DFT results

compound, space group, system, method, remark, result, lab value
WSTe, P-6m2, "N-for-S substitution (NS), sublattice concentration 1/8", SevenNet-l3i5 (machine-learned potential), doubtful: it includes the strain energy of another functional's geometry, substitution energy 2.55 eV, -
geikielite (MgTiO3), R-3, "(11-20) surface, 5.1 Å film", PBE, -, calculated band gap 3.17 eV, "bulk MgTiO3 (geikielite, R-3): band gap = 3.7 eV"